crystal  case  method  remark  solute segregation energy, referenced to a substitutional site in bulk CoSi (negative values favour segregation) [eV]
Si substituting for Co at the coincidence interface of B20 CoSi(001) with Ti-terminated TiN(111)  substituting on the most compressed Co site, one antisite atom per 1.15 nm², matched at 6:15 surface cells, rotated by 0°, TiN strained by 1.5% and -2.4%  DFT-r2SCAN  not checked against measurements; an idealized interface, with no sites tried inside the TiN; the host has moments that may be an artifact; the interface was relaxed in a higher electronic state  -0.54
Cl substituting for Co at the coincidence interface of B20 CoSi(001) with Ta-terminated WC-type TaN(0001)  substituting on the most open Co site, one solute atom per 1.54 nm², matched at 8:21 surface cells, rotated by 0°, TaN strained by -0.5% and -1.5%  DFT-r2SCAN  not checked against measurements; an idealized interface, with no sites tried inside the TaN; the host has moments that may be an artifact; the interface was relaxed in a higher electronic state  -2.76